Simulation summary

* ScZr<sub>2</sub>Co [#62], (111) facet, no spin: r²SCAN surface formation energy 1.71 J/m²
* Pd<sub>4</sub>GaSi [#26], (120) facet: r²SCAN surface formation energy 1.60 J/m²
* AlB2-type zirconium boride, (11-22) facet: r²SCAN surface formation energy 3.07 J/m²
* Hf10Ga3Sb3 [P-62m], (0001) surface: r²SCAN surface formation energy 1.55 J/m²
* Ga<sub>2</sub>SbTe<sub>3</sub> [#71], (103) facet: RPBE surface formation energy 0.06 J/m²
* Zr<sub>4</sub>Co<sub>2</sub>In<sub>5</sub> [#10], (001) facet: r²SCAN surface formation energy 1.30 J/m²
* SrMgP2O7 [P21/c], (001) surface: r²SCAN surface formation energy 0.92 J/m²
* Ba5Sn3 [I4/mcm], (001) surface: r²SCAN surface formation energy 0.53 J/m²
* As<sub>2</sub>Se<sub>2</sub>S [#62], (001) facet: r2SCAN+rVV10 surface formation energy 0.33 J/m²
* Nb<sub>4</sub>CrSi<sub>3</sub> [#140], (110) facet: r²SCAN surface formation energy 2.39 J/m²
* Ti<sub>2</sub>CuN [#194], (10-11) facet: r²SCAN surface formation energy 1.89 J/m²
* BaPd<sub>3</sub>Ag<sub>2</sub> [#65], (021) facet: r²SCAN surface formation energy 1.10 J/m²
* Sc2Ir5ZnB2 [P4/mbm, No. 127], (210) face: r²SCAN surface formation energy 2.49 J/m²
* ZrRuH<sub>3</sub> [#63], (010) facet: r2SCAN+rVV10 surface formation energy 1.08 J/m²
* SrPt<sub>7</sub>(SO<sub>4</sub>)<sub>8</sub> [#2], (211) facet: r²SCAN (remark: may be polar) surface formation energy 0.61 J/m²
* HfCrCo [#38], (100) facet: r²SCAN surface formation energy 2.44 J/m²